* ordered CdS₀.₆Se₀.₄ (space group Immm), Cl-on-S substitution (Cl_S) (site 1 of 2), 1 in 9: PET-OMAD-S (machine-learned potential) substitutional energy -0.64 eV
* Y₆SbTe₃S₂ (space group C2/m), (010) surface, 12.3 Å film: PBEsol electronic density of states near the Fermi level (within about 0.2 eV) 0.518 states/eV per atom
* Zr₆CuAs₂ (space group P6̄2m): r2SCAN enthalpy of formation -0.75 eV atom⁻¹
* perovskite calcium ruthenium trioxide, (001) surface, 7.9 Å film: HSE06 magnetic moment 0.40 Bohr magnetons per atom
* BaHfAs₂ (space group P6₃/mmc), (112̄0) surface, 8.0 Å film: HSE06 (remark: doubtful: it includes the strain energy of another functional's geometry) surface formation energy 0.73 J m⁻²
* InAl₃P₂As₂ (space group P4̄m2), Si-on-Al substitution (Si_Al) (next to 2 As and 2 P), 1 in 12: r2SCAN+rVV10 computed largest eigenvalue gap in the neighborhood of the Fermi level 1.399 eV, computed E_LUMO − E_HOMO 0.000 eV
* Ca₂W₂N₅ (space group C2/m): r2SCAN electronic density of states near the Fermi level (within about 0.2 eV) 0.171 states/eV per atom
* CoSnF₆ (space group R3̄), (101̄0) surface, 7.6 Å film: HSE12 computed band-gap energy 3.04 eV
* Hf₂VSnSe₈ (space group P2/m): rVV10 (remark: not the ground state) electronic density of states near the Fermi level (within about 0.4 eV) 0.447 states/eV per atom, spin polarization ratio near the Fermi energy 35.12 %, G_H 18.57 GPa, VRH Young's modulus 47.80 GPa, largest atomic spin magnetic moment 1.001 Bohr magnetons, VRH Poisson's ratio 0.287
* Ti₁₀Ga₆C (space group P3̄1m), Ta-on-Ti substitution (Ta_Ti) (site 1 of 3), 5% Ta: HSE06 electronic density of states near the Fermi level (within about 0.4 eV) 0.580 states/eV per atom
* RaAl2Te4 (space group I422), Y substituting for Ra, 1 in 4: PBEsol0 computed largest eigenvalue gap in the neighborhood of the Fermi level 1.737 eV, computed E_LUMO − E_HOMO 0.000 eV
* ordered Mg₀.₂Cd₀.₈O (space group I4̄), N-on-O substitution (N_O) (next to 4 Cd), 1 in 20: HSE06 computed largest eigenvalue gap in the neighborhood of the Fermi level 1.156 eV, computed E_LUMO − E_HOMO 1.156 eV, net spin magnetisation per cell 1 Bohr magnetons, largest atomic spin magnetic moment 0.515 Bohr magnetons
* uranium dinitride (space group Fm3̄m), (111) surface, 18.1 Å film: HSE06 ionization potential (IP) 5.97 eV
* ordered Ba₀.₇₅Ca₀.₂₅ (space group Fm3̄m), neutral Ca self-interstitial (Caᵢ), 32-atom cell: HISS electronic density of states near the Fermi level (within about 0.4 eV) 1.233 states/eV per atom
* BaSrZn2SiSn (space group P3m1), neutral Zn vacancy (next to 3 Sn), 24-atom cell: PBEsol electronic density of states near the Fermi level (within about 0.4 eV) 0.345 states/eV per atom
* HgZn₂SSe₂ (space group I4̄m2), neutral S self-interstitial (Sᵢ), 30-atom cell, from the pure elements: vdW-DF3-opt1 (remark: doubtful: it includes the strain energy of another functional's geometry) E_form 0.92 eV
* RhPtGe (space group F4̄3m), (110) surface, 10.1 Å film: PBEsol electronic density of states near the Fermi level (within about 0.2 eV) 0.471 states/eV per atom
* Cr₂Nb₂C₃Si (space group P3m1), Sn-on-Si substitution (Sn_Si) (12-fold site), 16.7% Sn: r2SCAN electronic density of states near the Fermi level (within about 0.4 eV) 0.436 states/eV per atom, spin polarization ratio near the Fermi energy 24.45 %, net spin magnetisation per cell 25.84 Bohr magnetons, largest atomic spin magnetic moment 2.193 Bohr magnetons
* In3PAs2 (space group P21), Sn substituting for In (site 2 of 3), 1 in 12: PBEsol (remark: doubtful) substitutional energy 0.77 eV
* SnGe₂Se₂Te (space group Cmc2₁), (110) surface, 17.1 Å film: LDA (remark: doubtful: it includes the strain energy of another functional's geometry) surface formation energy 0.23 J m⁻²
* ordered AlP₀.₈As₀.₂ (space group Cm): DD-r2SCANH computed largest eigenvalue gap in the neighborhood of the Fermi level 2.499 eV, computed E_LUMO − E_HOMO 2.499 eV
* Ba4SnTe3S12 (space group Pm): r2SCAN (remark: doubtful: it includes the strain energy of another functional's geometry) enthalpy of formation -1.08 eV atom⁻¹
* Y₆Al₂O (space group Fm3̄m), (111) surface, 16.4 Å film: r2SCAN surface formation energy 1.15 J m⁻²
* Ca₂Rh (space group Fm3̄m), (111) surface, 11.8 Å film: r2SCAN+D3(BJ)-ATM+SOC electronic density of states near the Fermi level (within about 0.2 eV) 0.851 states/eV per atom